{"formula": "orthorhombic Tl₂Be₃S₄", "sg": "Ibam, #72", "xc": "r2SCAN meta-GGA", "net moment [μB/atom]": 0.00}
{"formula": "CuAu-ordered CuGaS₂", "xc": "r²SCAN+rVV10", "net moment [μB/atom]": 0.00}
{"formula": "orthorhombic SrHfO₃", "sg": "Pnma, #62", "xc": "HSE06 hybrid DFT", "net moment [μB/atom]": 0.00}
{"formula": "orthorhombic K₂Ba₃Se₆", "sg": "Pmm2, #25", "xc": "r²SCAN+rVV10", "net moment [μB/atom]": 0.00}